First-principles data

PBEsol run on tetragonal InGa2B2P5 (space group No. 119) finished: effective mass of electrons = 0.32 m_e